Simulation summary

alpha-Ga2O3 (R-3c), Si substituting for Ga, 1 in 16
functional: DFT (PBEsol)
unit-cell parameter a: 5.009 Å
lattice constant c: 13.48 Å
mean dopant-site bond length (CN = 6): 1.838 Å
volumetric strain based on volume per atom: 0.272 %